Calculated properties

With r2SCAN+rVV10, we obtain for an isolated Au adatom on single-layer WS2 (remark: this method missed its lab check on metal adatoms) a ΔE_ads from the free atom (negative = exothermic) of -0.964 eV.
With RPBE, we obtain for an isolated Ni adatom on strained Cu(111) (in-plane ε_xx = ε_yy = −1.5%) (remark: the same calculation in r2SCAN+rVV10 missed its lab check on metal adatoms; functionals disagree on its spin) a ΔE_ads from the free atom (negative = exothermic) of -2.565 eV.
Calculations on a single W adatom on Ru(0001) with Ag in a quarter of its top layer with DFT (PBEsol) (remark: the same calculation in r2SCAN+rVV10 missed its lab check on metal adatoms; the added element's arrangement is assumed) yield a ΔE_ads from the free atom (negative = exothermic) of -7.989 eV.
Calculations on a Ga monomer on bare GaAs(110) with HSE06+D3(BJ)//r2SCAN+rVV10 (remark: the same calculation in r2SCAN+rVV10 missed its lab check on metal adatoms; D3's coefficients switch near this geometry) yield a ΔE_ads from the free atom (negative = exothermic) of -2.089 eV.
Calculations on an isolated Y adatom on single-layer MoTe2 with DFT (PBEsol) (remark: the same calculation in r2SCAN+rVV10 missed its lab check on metal adatoms; a closer site of lower spin may have been missed) yield a ΔE_ads from the free atom (negative = exothermic) of -2.190 eV.
Calculations on a single Y atom adsorbed on the bare (001) surface of W2N in the tetragonal β-Mo2N structure with r2SCAN+rVV10 (remark: this method missed its lab check on metal adatoms; the slab's magnetism may be an artefact; the surface is metastable, as it has a lower form) yield a ΔE_ads from the free atom (negative = exothermic) of -5.252 eV.
With r2SCAN+rVV10, we obtain for an isolated Au adatom on strained Ta(110) (in-plane ε_xx = ε_yy = −1.5%) (remark: this method missed its lab check on metal adatoms) a ΔE_ads from the free atom (negative = exothermic) of -4.783 eV.
Calculations on a C monomer on bare InP(110) with HSE06+D3(BJ)//r2SCAN+rVV10 (remark: not checked against measurements; the adatom is metastable, as it's lower once it enters or rearranges the surface) yield a ΔE_ads from the free atom (negative = exothermic) of -3.938 eV.
With DFT (PBEsol), we obtain for Ge₁ on bare wurtzite ZnO(10-10) (remark: not checked against measurements; the adatom is metastable, as it's lower once it enters or rearranges the surface) a ΔE_ads from the free atom (negative = exothermic) of -2.879 eV.
With rev-vdW-DF2, we obtain for a Re monomer on bare TaC(100) (remark: the same calculation in r2SCAN+rVV10 missed its lab check on metal adatoms; functionals disagree on its spin) a ΔE_ads from the free atom (negative = exothermic) of -4.549 eV.
With RPBE, we obtain for a single Cr adatom on Mg(0001) (remark: the same calculation in r2SCAN+rVV10 missed its lab check on metal adatoms) a ΔE_ads from the free atom (negative = exothermic) of -1.367 eV.
Calculations on an isolated Co adatom on strained Ag(111) (in-plane ε_xx = ε_yy = −1.5%) with DFT (PBEsol) (remark: the same calculation in r2SCAN+rVV10 missed its lab check on metal adatoms) yield a ΔE_ads from the free atom (negative = exothermic) of -2.750 eV.
With RPBE, we obtain for a single C adatom on Ir(110) (remark: not checked against measurements) a ΔE_ads from the free atom (negative = exothermic) of -6.995 eV.
Calculations on a Cl monomer on bare NiAl(110) with RPBE (remark: not checked against measurements) yield a ΔE_ads from the free atom (negative = exothermic) of -2.818 eV.
With rev-vdW-DF2, we obtain for a single aluminum adatom supported on monolayer SnS2 in the 1T phase (remark: the same calculation in r2SCAN+rVV10 missed its lab check on metal adatoms) a ΔE_ads from the free atom (negative = exothermic) of -3.841 eV.
Calculations on a single Y adatom on bare NiSi(010), in the setting Pnma, whose b is the shortest axis with r2SCAN+rVV10 (remark: this method missed its lab check on metal adatoms; the adatom is metastable, as it's lower once it enters or rearranges the surface; the thin slab distorts; the surface is metastable, as it has a lower form) yield a ΔE_ads from the free atom (negative = exothermic) of -6.166 eV.